DFT results

Task: estimate the r²SCAN and r²SCAN+rVV10 result for MoW2Se4S2 (#156).
Answer: refractive indices for light polarised (across c) 3.767 and refractive indices for light polarised (along c) 2.316

Task: estimate the DFT-r2SCAN result for Cu4Ga3AlSe8 (P1).
Answer: refractive indices for light polarised (at θ = 83° from z and φ = −175° from x) 2.959, refractive indices for light polarised (at θ = 22° from z and φ = 77° from x) 2.959 and refractive indices for light polarised (at θ = 70° from z and φ = −83° from x) 2.968

Task: estimate the DFT-r2SCAN result for Sr2Ag2TeSeF2 (P4mm).
Answer: refractive indices for light polarised (across c) 2.414 and refractive indices for light polarised (along c) 2.135

Task: estimate the DFT-r2SCAN result for Nb2Ti2Y4O15 (#44).
Answer: refractive indices for light polarised (along a) 2.382, refractive indices for light polarised (along b) 2.321 and refractive indices for light polarised (along c) 2.306